Simulation summary

| Compound | Space group | Case | Theory | Remark | Maximum zone-center phonon frequency (no LO-TO splitting) [cm-1] |
|---|---|---|---|---|---|
| rhombohedral Zr4Cr intermetallic | R-3m | - | r2SCAN | without LO-TO splitting | 204 |
| HfAuAgZn | F-43m | on the lattice of HfAuCuZn | PBEsol | without LO-TO splitting | 169 |
| trigonal beryllium cadmium zinc telluride (BeCd2Zn3Te6) | P3m1 | - | r2SCAN | without LO-TO splitting | 463 |
| monoclinic CaSbO2Cl | P2_1/m | - | PBEsol | without LO-TO splitting | 628 |
| rhombohedral barium lanthanum ruthenium oxide (Ba2LaRuO6) | R-3 | +1% uniaxial strain along [0001] | r2SCAN | not the ground state; without LO-TO splitting | 739 |
| trigonal Al2GaN2As | P3m1 | - | PET-OMat-S (machine-learned potential) | without LO-TO splitting | 611 |
| trigonal gold titanium fluoride (Au2TiF6) | P-31m | on the lattice of Ag2TiF6 | r2SCAN | without LO-TO splitting | 609 |
| orthorhombic Pt4AgTiCu4 intermetallic | Pmmm | - | EAM (force field) | doubtful: it relaxed to a cell whose proportions differ from the given one's by over 8%; without LO-TO splitting | 263 |